Computed values

formula  space group  system  functional  remark  result
ReFe3Si4  Im-3m, no. 229  -  r2SCAN meta-GGA  -  calculated density 8.75 g/cm3; energy relative to the most stable decomposition products 161 meV per atom; cohesive energy 5.18 eV atom⁻¹; density of states at the Fermi level 0.39 per eV per atom
KZnAs  P63/mmc  -  HSE06 hybrid DFT  -  computed Eg (direct) 1.08 eV; calculated density 3.71 g/cm3; energy relative to the most stable decomposition products -91 meV per atom
LiPd2Ga  P4/mmm  -  r2SCAN meta-GGA  -  E_f -0.68 eV atom⁻¹
LiScGe  P-62m, no. 189  -  r2SCAN meta-GGA  -  calculated density 3.95 g/cm3; energy relative to the most stable decomposition products -55 meV per atom; cohesive energy 3.90 eV atom⁻¹; density of states at the Fermi level 0.08 per eV per atom
Sr3BP3(0001) surface  P6_3/m, no. 176  -  r2SCAN meta-GGA  -  surface energy per unit area 0.47 J/m^2
Os2AlSi2  I4/mmm  -  vdW-DF-cx  -  atomic volume 13.4 Å³ per atom
Pb4MgTeSe4  I4/m, no. 87  -  r2SCAN+rVV10  -  E_f -0.74 eV atom⁻¹
Hf2CI2  P-3m1, no. 164  -  r2SCAN+D4  -  shear modulus of elasticity 32 GPa; E 79 GPa
defect chalcopyrite zinc gallium selenide  I-4, no. 82  -  r2SCAN+rVV10  -  E_f -0.76 eV atom⁻¹
Pb3MgSe2S2  I4/mmm, no. 139  -  r2SCAN+rVV10  with spin-orbit coupling  energy relative to the most stable decomposition products 111 meV per atom
NiMn2GeO6  R3, no. 146  -  r2SCAN+U  -  computed Eg (direct) 1.04 eV
Ca2PtO4  Pbam, no. 55  -  r2SCAN meta-GGA  -  atomic volume 12.5 Å³ per atom
KCdGaAs2  Pnma, no. 62  -  HSE06+D3  -  computed Eg (direct) 0.46 eV; calculated density 5.10 g/cm3; energy relative to the most stable decomposition products 46 meV per atom
RaAu  Cmcm  (150) surface  r2SCAN meta-GGA  -  vacuum work function 2.33 eV
Na2InAlSn4  P2_1, no. 4  -  HSE06 hybrid DFT  -  computed bandgap 0.70 eV
Ti2SnB  P6_3/mmc, no. 194  -  r2SCAN meta-GGA  -  net magnetization 0.00 Bohr magnetons per atom